Simulation summary

InGa<sub>5</sub>Se<sub>5</sub>S (Cm, monoclinic), neutral native selenium interstitial, supercell size: 36 atoms / TASK / calculated widest gap near the Fermi level 2.041 eV / calculated gap between filled and empty levels 2.041 eV
In<sub>2</sub>Ga<sub>4</sub>As<sub>5</sub>Sb (C2, monoclinic), neutral native arsenic interstitial, 24-site supercell, all Δμ = 0 relative to the elemental phases / HSE (remark: doubtful: it includes the strain energy of another functional's geometry) / formation energy 3.03 eV
Y2RhPd (Fm-3m), (110) surface, 7.3 Å film / r²SCAN / work function 3.50 eV
NiF<sub>3</sub> (nickel trifluoride) (R-3, rhombohedral), (11-20) surface plane, 7.2 Å thick layer / GGA-PBEsol / largest spin moment on one atom 0.791 μB
TiMnO<sub>4</sub> (P2/c, monoclinic), neutral manganese-site vacancy, 24-site supercell, all Δμ = 0 relative to the elemental phases / HSE (remark: not the ground state; doubtful: it includes the strain energy of another functional's geometry) / formation energy 12.50 eV
Sc2FeS4 (I41/amd), neutral Li interstitial, 28-atom cell, from the pure elements / optB88-vdW (remark: doubtful: it includes the strain energy of another functional's geometry) / formation energy -1.87 eV
ErH3O3(0001) surface (P6_3/m, hexagonal), 5.2 Å thick layer / r²SCAN (remark: not the ground state; doubtful: the run may have ended in a false, metastable or unconverged electronic or spin state) / surface energy 0.85 J/m²
InAlPSb (P3m1, trigonal), (11-20) surface plane, 4.2 Å thick layer / r2SCAN+D3(BJ)+SOC (remark: doubtful: it includes the strain energy of another functional's geometry) / surface energy 0.53 J/m²